Computed values

According to DFT (PBEsol), B20 MnSi (P213) (-2.4% biaxial strain in the (001) plane) has a mass per unit volume of 6.325 g/cm3, a nearest-neighbor distance averaged over all atoms of 2.247 Å, a shortest bond length from Mn to its first coordination sphere of 2.247 Å, a longest Mn–neighbour distance in the first coordination sphere of 2.770 Å and a strain along the (001) plane normal of 1.558 %. When unstrained MnSi (P213) is measured, the density is 5.9 g/cm³ (given as specific gravity).
According to DFT (LDA), SnZnS2 (P4/mmm, tetragonal) has a mass per unit volume of 5.839 g/cm3, a nearest-neighbor distance averaged over all atoms of 2.841 Å, a lattice parameter along the a axis of 4.632 Å, a unit cell dimension c of 3.290 Å and a mean S-site bond distance (CN = 14) of 3.029 Å.
At the DFT (PBE) level, ordered Zn0.75Cd0.25F2 (Pm-3m, cubic) shows a mass per unit volume of 5.465 g/cm3, a nearest-neighbor distance averaged over all atoms of 2.234 Å, a lattice parameter along the a axis of 5.192 Å and a mean Zn-site bond distance (CN = 8) of 2.226 Å.
At the DFT (PBEsol) level, SnSiS (P4/nmm) shows a mass per unit volume of 4.966 g/cm3, a nearest-neighbor distance averaged over all atoms of 2.630 Å, a lattice parameter along the a axis of 3.510 Å, a unit cell dimension c of 9.709 Å and a mean Sn-site bond distance (CN = 9) of 2.962 Å.
According to DFT (PBE), Na2LaLuS4 (C2/m, monoclinic) has a mass per unit volume of 4.243 g/cm3, a nearest-neighbor distance averaged over all atoms of 2.781 Å, a lattice parameter along the a axis of 13.54 Å, a cell length b of 4.056 Å, a unit cell dimension c of 7.062 Å and a conventional unit cell angle β of 99.87 deg.
At the DFT (PBEsol) level, Al5PAsSb3 (R3m, rhombohedral) shows a mass per unit volume of 3.852 g/cm3, a nearest-neighbor distance averaged over all atoms of 2.517 Å, a lattice parameter along the a axis of 4.192 Å, a unit cell dimension c of 51.52 Å and a mean Al-site bond distance (CN = 4) of 2.573 Å.
According to DFT (PBEsol), SrCaZrCrO6 (Pmmm, orthorhombic) has a mass per unit volume of 4.964 g/cm3, a nearest-neighbor distance averaged over all atoms of 2.089 Å, a lattice parameter along the a axis of 3.991 Å, a cell length b of 5.540 Å, a unit cell dimension c of 5.551 Å and a mean Cr-site bond distance (CN = 6) of 1.914 Å.
According to DFT (PBEsol), Sc2SnO5 (Pnma, orthorhombic) has a mass per unit volume of 4.035 g/cm3, a nearest-neighbor distance averaged over all atoms of 1.959 Å, a lattice parameter along the a axis of 8.552 Å, a cell length b of 6.734 Å, a unit cell dimension c of 8.251 Å and an average first-shell bond length around the Sc site of 2.057 Å.
At the DFT (r2SCAN) level, B1 vanadium(IV) carbide (-2% isotropic strain within the (001) plane) shows a mass per unit volume of 6.044 g/cm3, a nearest-neighbor distance averaged over all atoms of 2.033 Å, a shortest bond length from C to its first coordination sphere of 2.033 Å, a longest C–neighbour distance in the first coordination sphere of 2.093 Å and a strain along the (001) plane normal of 0.903 %. In experiments on unstrained VC (Fm-3m), the density is 5700 kg/m³.
According to DFT (PBEsol), NiSi2 (Fm-3m) (+1% biaxial strain in the (001) plane) has a mass per unit volume of 4.820 g/cm3, a nearest-neighbor distance averaged over all atoms of 2.343 Å, a shortest bond length from Si to its first coordination sphere of 2.343 Å, a longest Si–neighbour distance in the first coordination sphere of 2.343 Å and a strain along the (001) plane normal of -1.441 %. Measurements on unstrained NiSi2 (cubic, Fm-3m) find a density of 4.83 g/cm³ (298 K).
At the DFT (r2SCAN) level, rock-salt zirconium(III) nitride (Fm-3m, cubic) (+1.2% isotropic strain within the (001) plane) shows a mass per unit volume of 7.102 g/cm3, a nearest-neighbor distance averaged over all atoms of 2.283 Å, a shortest bond length from N to its first coordination sphere of 2.283 Å, a longest N–neighbour distance in the first coordination sphere of 2.321 Å and a strain along the (001) plane normal of -0.479 %. In the lab, unstrained ZrN (fcc, Fm-3m) shows a density of 7.09 g/cm³.
According to DFT (r2SCAN), AuInTeSe (R3m, rhombohedral) has a mass per unit volume of 8.773 g/cm3, a nearest-neighbor distance averaged over all atoms of 2.838 Å, a lattice parameter along the a axis of 4.121 Å, a unit cell dimension c of 20.01 Å and a mean In-site bond distance (CN = 6) of 2.951 Å.